Relaxed structures from a DFT study of Au on Ga's site at the Ga core of the 90° Shockley partial in GaAs (F-43m)

They can include metastable forms and reference structures, such as a clean host or a free molecule. Learned potentials proposed many of the starting structures, and made any amorphous part.

The defect in the dipole's cell (As288AuGa287, charge -2), relaxed in r2SCAN:
576
Lattice="19.6274 -19.6999 0.0151 21.968 19.6999 -0.0305 0 0 16.0337" pbc="T T T"
As 20.479 -16.832 0.016
As 15.687 -13.536 0.021
Ga 18.008 -12.717 0.016
As 10.98 -10.263 0.027
As 17.97 -10.254 0.013
Ga 13.31 -9.42 0.004
Ga 20.289 -9.44 0.005
As 20.317 -6.979 0.007
Ga 8.606 -6.158 0.036
Ga 22.634 -6.154 -0.003
Ga 29.507 -6.186 0.002
Ga 15.69 -6.139 0.005
As 36.23 -3.78 -0.008
As 15.808 -3.68 -0.003
As 22.75 -3.694 -0.006
Ga 3.835 -2.882 0.022
Ga 18.168 -2.867 0.001
As 3.574 -0.419 0.045
As 18.498 -0.421 -0.003
As 38.255 -0.435 -0.013
Ga 1.22 0.413 0.037
As 35.461 2.819 0.019
As 21.134 2.871 -0.006
As 14.373 3.009 0.01
Ga 30.606 3.597 0.044
Ga 23.471 3.701 -0.014
Ga 37.772 3.702 0.006
Ga 16.651 3.764 0.007
As 30.607 6.088 0.013
As 16.715 6.199 0.004
As 23.581 6.157 -0.006
Ga 32.944 6.945 0.002
Ga 19.008 7.003 -0.001
Ga 25.916 6.962 -0.004
As 19.024 9.449 0.003
As 25.947 9.424 -0.002
Ga 14.433 10.224 0.014
Ga 28.275 10.243 0.007
Ga 21.324 10.264 -0.002
As 14.406 12.657 0.043
As 21.287 12.716 0.002
As 28.248 12.706 -0.002
Ga 16.691 13.483 -0.008
Ga 23.591 13.536 -0.002
As 23.494 15.991 -0.002
Ga 18.857 16.801 -0.004
As 8.522 -3.71 0.053
Ga 7.91 0.383 0.145
Ga 31.881 -3.008 0.154
Ga 13.88 0.63 0.298
As 32.447 -0.621 0.624
Ga 11.661 0.635 1.369
As 34.696 -0.604 1.783
As 12.241 -3.578 1.875
As 28.749 -0.469 1.894
Ga 24.307 0.421 1.925
As 10.979 2.956 1.915
Ga 6.505 3.748 1.948
As 17.003 -16.822 2.029
Ga 19.309 -15.997 2.02
As 19.181 -13.541 2.015
As 26.051 -13.51 1.984
Ga 14.473 -12.754 2.025
Ga 21.487 -12.727 2.002
As 14.464 -10.266 2.017
As 21.441 -10.268 2.005
As 28.302 -10.243 1.989
Ga 30.614 -9.495 1.996
Ga 9.821 -9.412 2.04
Ga 16.797 -9.437 2.019
Ga 23.741 -9.436 2
As 30.602 -7.073 1.993
As 16.829 -6.966 2.023
As 23.762 -6.983 1.999
As 9.834 -6.925 2.035
Ga 19.166 -6.155 2.012
Ga 26.066 -6.166 1.991
Ga 12.176 -6.062 1.959
As 5.032 -3.689 2.04
As 19.286 -3.692 2.016
As 26.153 -3.712 1.981
Ga 35.103 -3.019 2.01
Ga 21.624 -2.859 1.994
Ga 28.462 -2.924 1.981
Ga 14.679 -2.811 1.992
As 21.944 -0.411 1.982
Ga 17.491 0.414 2.04
Ga 39.299 0.421 2.001
As 4.256 2.859 2.004
As 17.719 2.873 2.01
As 24.633 2.867 1.979
Ga 34.161 3.555 2.011
Ga 20.022 3.703 2.006
Ga 27.017 3.651 1.982
Ga 13.222 3.838 1.981
As 27.091 6.124 1.992
As 34.104 6.062 2.001
As 20.128 6.159 2.004
As 13.277 6.253 2.004
Ga 29.441 6.929 2.025
Ga 8.7 7.03 1.957
Ga 15.581 7 2.009
Ga 22.44 6.983 2.002
As 15.583 9.432 2.016
As 22.473 9.44 2.005
As 29.464 9.417 2.01
Ga 17.872 10.257 2.009
Ga 24.79 10.26 2.003
As 17.828 12.702 2.013
As 24.763 12.72 2.005
Ga 20.116 13.529 2.005
Ga 27.083 13.551 2.008
As 20.008 15.98 2.004
Ga 22.291 16.814 1.994
As 22.003 19.274 1.979
Ga 32.891 -6.297 2.089
Ga 7.35 -2.816 2.084
As 15.205 -0.4 2.078
Ga 4.674 0.409 2.082
As 31.706 2.757 2.098
As 32.853 -3.876 2.18
As 7.04 -0.363 2.264
Ga 31.023 0.367 2.328
As 11.76 -0.361 3.671
Ga 11.185 -2.754 3.931
As 38.085 -0.431 3.942
Ga 27.648 0.378 3.895
Ga 9.862 3.813 3.94
As 9.848 6.243 3.946
As 20.447 -16.833 4.031
Ga 22.737 -16.005 4.023
As 15.679 -13.551 4.025
As 22.621 -13.552 4.014
Ga 18.001 -12.728 4.019
Ga 24.91 -12.726 4.002
As 10.985 -10.28 4.036
As 17.967 -10.265 4.018
As 24.861 -10.279 4.003
Ga 27.152 -9.468 3.996
Ga 13.304 -9.398 4.017
Ga 20.286 -9.448 4.01
As 20.315 -6.988 4.01
As 27.147 -7.038 3.996
As 13.32 -6.906 3.999
Ga 29.458 -6.325 3.995
Ga 22.627 -6.156 4.001
Ga 15.674 -6.113 4.031
Ga 8.675 -6.021 4.038
As 29.447 -3.916 3.97
As 22.737 -3.7 3.996
As 15.767 -3.644 4.044
As 8.704 -3.513 4.046
Ga 3.782 -2.889 4.027
Ga 18.148 -2.851 4.024
Ga 25.053 -2.875 3.981
As 3.435 -0.435 4.011
As 25.329 -0.424 3.965
Ga 1.117 0.408 4.016
Ga 20.855 0.419 4.025
Ga 35.687 0.394 3.97
As 28.149 2.811 4.009
As 35.421 2.846 4.007
As 14.29 2.874 3.965
As 21.155 2.869 4.003
As 7.585 2.999 3.981
Ga 16.583 3.691 4.006
Ga 23.491 3.695 3.992
Ga 37.758 3.686 3.995
As 16.683 6.146 4.012
As 23.599 6.157 3.999
Ga 32.946 6.926 4.016
Ga 12.139 7.028 4.004
Ga 18.981 6.972 4.008
Ga 25.934 6.973 3.997
As 19.006 9.425 4.012
As 25.973 9.444 4.001
As 12.129 9.45 4.003
Ga 14.439 10.206 4.028
Ga 21.307 10.252 4.008
Ga 28.305 10.284 4.009
As 21.266 12.706 4.01
As 28.309 12.768 4.005
Ga 16.676 13.508 4.024
Ga 23.569 13.525 4.004
As 23.454 15.978 4.002
Ga 18.836 16.817 3.999
As 36.21 -3.745 4.053
As 18.505 -0.406 4.087
Ga 14.056 0.399 4.069
Ga 30.574 3.603 4.097
As 30.596 6.09 4.054
As 14.416 12.628 4.059
Ga 31.669 -3.045 4.171
Ga 8.086 0.615 4.309
As 31.14 -0.642 4.591
Ga 10.31 0.61 5.356
As 28.864 -0.638 5.746
As 10.951 2.933 5.915
As 16.959 -16.832 6.039
Ga 19.272 -16.008 6.034
As 19.16 -13.55 6.029
As 26.044 -13.507 6.02
Ga 14.508 -12.714 6.034
Ga 21.468 -12.734 6.021
As 21.425 -10.275 6.018
As 28.302 -10.255 5.997
As 14.482 -10.24 6.02
Ga 30.604 -9.475 6.019
Ga 9.821 -9.413 6.038
Ga 16.812 -9.43 6.024
Ga 23.724 -9.447 6.005
As 30.59 -7.054 6.022
As 16.844 -6.967 6.022
As 23.74 -6.997 6.007
As 9.827 -6.92 6.038
Ga 19.177 -6.156 6.018
Ga 26.044 -6.2 6.001
Ga 12.168 -6.056 6.021
As 26.101 -3.756 5.991
As 5 -3.714 6.019
As 19.297 -3.698 6.018
As 12.217 -3.566 6.025
Ga 28.404 -3.034 5.958
Ga 21.635 -2.867 6.009
Ga 35.036 -2.898 6.044
Ga 7.303 -2.822 6.02
As 21.957 -0.419 6.025
As 34.726 -0.446 6.017
Ga 4.47 0.402 6.038
Ga 24.285 0.426 5.996
Ga 39.21 0.405 5.986
As 4.242 2.867 6.012
As 17.696 2.865 6.014
As 24.618 2.871 6.004
Ga 13.238 3.725 5.976
Ga 20.014 3.687 6.004
Ga 26.985 3.679 5.993
Ga 6.502 3.753 6.008
As 20.123 6.147 6.008
As 27.081 6.143 6.008
As 34.158 6.135 6.02
As 13.261 6.173 5.992
Ga 8.704 7.012 5.962
Ga 15.557 6.973 6.016
Ga 22.438 6.97 6.003
Ga 29.429 6.953 6.041
As 15.571 9.412 6.033
As 22.469 9.428 6.007
As 29.459 9.432 6.021
Ga 17.86 10.247 6.016
Ga 24.785 10.245 6.005
As 17.818 12.694 6.025
As 24.75 12.704 6.003
Ga 20.102 13.535 6.011
Ga 27.065 13.532 6
As 19.989 15.989 6.01
Ga 22.271 16.819 6.002
As 21.946 19.276 5.978
Ga 32.886 -6.276 6.066
As 32.833 -3.859 6.121
Ga 14.625 -2.78 6.071
As 6.745 -0.413 6.069
Ga 17.306 0.421 6.086
As 31.894 2.835 6.097
Ga 34.236 3.667 6.051
As 14.913 -0.329 6.225
Ga 32.395 0.425 6.347
As 10.16 -0.387 7.649
Ga 10.799 -2.769 7.93
As 25.482 -0.428 7.936
Ga 27.889 0.391 7.871
Ga 9.867 3.79 7.919
As 20.444 -16.834 8.036
Ga 22.738 -16.01 8.035
As 22.625 -13.552 8.024
As 15.68 -13.546 8.042
Ga 17.999 -12.723 8.039
Ga 24.902 -12.687 8.013
As 10.984 -10.272 8.046
As 17.966 -10.259 8.033
As 24.863 -10.248 8.012
Ga 13.31 -9.418 8.029
Ga 20.285 -9.443 8.027
Ga 27.162 -9.449 7.999
As 20.314 -6.982 8.027
As 27.163 -7.016 8.007
As 13.342 -6.938 8.01
Ga 22.631 -6.157 8.018
Ga 29.461 -6.241 8.02
Ga 8.591 -6.128 8.037
Ga 15.69 -6.138 8.03
As 29.475 -3.818 7.995
As 8.496 -3.673 8.039
As 15.806 -3.679 8.034
As 22.747 -3.697 8.015
As 36.184 -3.732 8.045
Ga 3.797 -2.883 8.029
Ga 18.167 -2.869 8.029
Ga 25.069 -2.867 8.002
As 18.485 -0.421 8.048
As 38.169 -0.43 8.023
Ga 1.101 0.403 8.029
Ga 20.82 0.417 8.015
As 28.19 2.837 7.97
As 35.437 2.805 8.04
As 7.638 2.869 7.976
As 21.132 2.866 8.016
As 14.365 2.997 8.009
Ga 23.472 3.696 8.008
Ga 37.741 3.687 8.028
Ga 16.644 3.754 8.017
As 30.607 6.088 8.038
As 9.841 6.221 7.959
As 16.711 6.19 8.019
As 23.581 6.152 8.012
Ga 32.949 6.933 8.031
Ga 12.139 6.999 7.989
Ga 19.003 6.997 8.012
Ga 25.917 6.96 8.014
As 12.132 9.427 7.996
As 19.018 9.444 8.017
As 25.947 9.422 8.015
Ga 14.428 10.233 8.034
Ga 28.275 10.243 8.025
Ga 21.317 10.262 8.01
As 21.273 12.714 8.01
As 28.244 12.707 8.013
Ga 16.662 13.527 8.021
Ga 23.575 13.531 8.007
As 23.464 15.984 7.999
Ga 18.821 16.816 8.016
Ga 31.74 -2.997 8.12
As 3.423 -0.435 8.055
Ga 35.806 0.327 8.101
Ga 7.857 0.378 8.065
Ga 30.603 3.597 8.077
As 14.391 12.666 8.068
Ga 13.842 0.622 8.308
As 32.22 -0.684 8.44
Ga 11.579 0.65 9.319
As 12.2 -3.544 9.908
Ga 24.313 0.415 9.949
As 10.996 2.987 9.901
Ga 19.29 -16.003 10.044
As 19.178 -13.545 10.038
As 26.054 -13.505 9.997
Ga 14.471 -12.758 10.048
Ga 21.482 -12.729 10.03
As 14.465 -10.269 10.037
As 21.437 -10.271 10.027
As 28.308 -10.242 9.999
Ga 30.62 -9.483 10.011
Ga 9.818 -9.408 10.049
Ga 16.797 -9.439 10.04
Ga 23.736 -9.439 10.023
As 30.608 -7.063 10.009
As 16.831 -6.967 10.045
As 23.756 -6.988 10.021
As 9.823 -6.918 10.034
Ga 19.168 -6.157 10.033
Ga 26.059 -6.176 10.012
Ga 12.16 -6.038 9.98
As 5.002 -3.707 10.039
As 19.289 -3.695 10.04
As 26.144 -3.724 10.009
Ga 21.628 -2.862 10.019
Ga 28.45 -2.934 10.001
Ga 14.644 -2.809 10.018
As 28.742 -0.482 9.955
As 21.948 -0.414 10.008
Ga 4.625 0.39 10.026
Ga 39.305 0.409 10.018
As 4.277 2.855 10.011
As 17.699 2.867 10.028
As 24.635 2.863 10
Ga 27.019 3.649 10.002
Ga 20.009 3.695 10.023
Ga 6.536 3.75 9.965
Ga 13.234 3.855 9.973
As 34.11 6.046 10.03
As 27.092 6.123 10.011
As 20.12 6.151 10.018
As 13.282 6.269 10.014
Ga 29.445 6.923 10.049
Ga 8.707 7.03 9.959
Ga 15.584 7.009 10.021
Ga 22.432 6.977 10.016
As 15.584 9.442 10.032
As 22.465 9.434 10.017
As 29.463 9.412 10.029
Ga 17.871 10.265 10.02
Ga 24.781 10.253 10.016
As 17.825 12.71 10.02
As 24.749 12.711 10.014
Ga 20.112 13.533 10.015
Ga 27.065 13.539 10.018
As 20.004 15.98 10.009
Ga 22.284 16.811 10.005
As 21.999 19.27 10.012
As 16.988 -16.831 10.05
Ga 32.884 -6.222 10.1
As 32.85 -3.8 10.146
Ga 7.295 -2.791 10.055
Ga 35.088 -2.828 10.057
As 15.109 -0.391 10.137
As 34.641 -0.442 10.088
Ga 17.424 0.413 10.079
As 31.729 2.726 10.108
Ga 34.185 3.528 10.058
As 6.962 -0.363 10.168
Ga 31.055 0.322 10.281
As 11.492 -0.29 11.7
Ga 27.636 0.384 11.92
Ga 35.96 0.378 11.922
As 7.732 3.048 11.938
Ga 9.951 3.901 11.928
As 20.464 -16.835 12.044
Ga 22.762 -16.018 12.031
As 22.636 -13.561 12.031
As 15.695 -13.54 12.046
Ga 18.011 -12.72 12.04
Ga 24.923 -12.726 12.02
As 10.98 -10.276 12.048
As 17.975 -10.26 12.037
As 24.869 -10.278 12.022
Ga 27.161 -9.467 12.009
Ga 13.299 -9.394 12.03
Ga 20.291 -9.444 12.031
As 20.32 -6.986 12.031
As 27.156 -7.037 12.014
As 13.313 -6.901 12.01
Ga 29.465 -6.314 12.009
Ga 22.632 -6.156 12.024
Ga 15.668 -6.112 12.047
Ga 8.657 -6.034 12.036
As 29.466 -3.905 11.989
As 22.744 -3.702 12.02
As 36.239 -3.732 12.029
As 8.648 -3.54 12.03
Ga 3.79 -2.897 12.036
Ga 18.138 -2.853 12.04
Ga 25.06 -2.88 12.01
Ga 11.089 -2.729 11.955
As 3.491 -0.438 12.027
As 25.328 -0.428 11.993
Ga 1.168 0.408 12.035
Ga 20.837 0.418 12.037
As 28.154 2.81 12.027
As 14.26 2.891 11.982
As 21.145 2.868 12.019
Ga 16.569 3.689 12.025
Ga 23.484 3.694 12.006
Ga 37.766 3.699 12.022
As 16.675 6.146 12.026
As 23.592 6.156 12.013
As 9.885 6.31 11.96
Ga 32.948 6.926 12.028
Ga 18.977 6.968 12.021
Ga 25.927 6.971 12.01
Ga 12.172 7.072 12.019
As 19.006 9.421 12.02
As 25.965 9.44 12.015
As 12.148 9.487 12.02
Ga 14.452 10.247 12.04
Ga 21.306 10.25 12.021
Ga 28.298 10.276 12.023
As 21.268 12.704 12.02
As 28.295 12.755 12.014
Ga 16.693 13.53 12.031
Ga 23.57 13.524 12.017
As 23.459 15.977 12.013
Ga 18.874 16.819 12.026
As 15.755 -3.644 12.058
As 18.483 -0.408 12.101
As 38.287 -0.427 12.056
Ga 13.887 0.435 12.102
As 35.467 2.827 12.054
Ga 30.596 3.566 12.105
As 30.605 6.067 12.074
As 14.425 12.67 12.061
Ga 31.694 -3.031 12.166
Au 8.048 0.602 12.275
As 31.219 -0.63 12.646
Ga 10.229 0.722 13.58
As 28.901 -0.607 13.753
As 34.887 -0.451 13.947
As 19.179 -13.542 14.046
As 26.069 -13.521 14.028
Ga 14.513 -12.709 14.044
Ga 21.486 -12.73 14.036
As 21.438 -10.271 14.036
As 14.483 -10.237 14.031
As 28.315 -10.239 14.016
Ga 30.617 -9.457 14.04
Ga 9.816 -9.41 14.05
Ga 16.813 -9.428 14.038
Ga 23.738 -9.441 14.023
As 16.845 -6.967 14.034
As 23.755 -6.991 14.027
As 30.609 -7.032 14.038
As 9.818 -6.919 14.046
Ga 19.177 -6.156 14.033
Ga 26.061 -6.19 14.019
Ga 12.157 -6.054 14.029
As 4.999 -3.736 14.036
As 19.297 -3.7 14.029
As 26.135 -3.746 14.016
As 12.197 -3.56 14.017
Ga 28.44 -2.999 13.971
Ga 21.632 -2.867 14.024
Ga 35.102 -2.912 14.027
As 21.952 -0.419 14.03
Ga 4.634 0.384 14.013
Ga 24.271 0.433 14.004
Ga 39.381 0.428 14.038
As 4.306 2.849 14.005
As 17.684 2.866 14.031
As 24.617 2.876 14.017
As 10.952 3.025 13.958
Ga 6.577 3.725 13.971
Ga 13.263 3.75 14.014
Ga 20.006 3.688 14.02
Ga 26.984 3.686 14.001
As 20.118 6.148 14.024
As 27.078 6.148 14.022
As 34.161 6.145 14.037
As 13.266 6.194 14.014
Ga 29.43 6.949 14.048
Ga 8.717 7.026 13.982
Ga 15.564 6.985 14.033
Ga 22.433 6.97 14.018
As 15.578 9.425 14.042
As 22.464 9.427 14.023
As 29.457 9.429 14.034
Ga 17.872 10.243 14.027
Ga 24.781 10.24 14.021
As 17.839 12.685 14.024
As 24.745 12.697 14.02
Ga 20.123 13.528 14.031
Ga 27.061 13.515 14.015
As 20.025 15.978 14.03
Ga 22.308 16.814 14.028
As 22.077 19.278 14.038
As 16.995 -16.824 14.063
Ga 19.3 -16.001 14.051
Ga 32.907 -6.256 14.082
As 32.879 -3.829 14.126
Ga 7.328 -2.928 14.061
Ga 14.607 -2.776 14.078
Ga 17.274 0.424 14.087
As 31.934 2.803 14.128
Ga 34.268 3.678 14.051
As 6.938 -0.523 14.165
As 14.863 -0.319 14.216
Ga 32.623 0.414 14.352
As 10.193 -0.404 15.79
As 25.468 -0.42 15.941
Ga 27.869 0.404 15.859
Ga 22.775 -16.016 16.026
As 22.648 -13.553 16.034
Ga 24.925 -12.686 16.019
As 24.885 -10.239 16.027
Ga 27.184 -9.423 16.018
As 27.2 -6.979 16.025
As 13.343 -6.943 16.013
As 29.562 -3.735 16.017
Ga 25.071 -2.861 16.009
Ga 10.821 -2.806 15.955
Ga 20.825 0.422 16.014
Ga 35.942 0.373 15.951
As 28.188 2.844 15.979
As 7.644 2.861 16.006
Ga 9.865 3.813 15.982
As 9.839 6.238 15.992
Ga 12.141 7.001 16.016
As 12.136 9.428 16.015
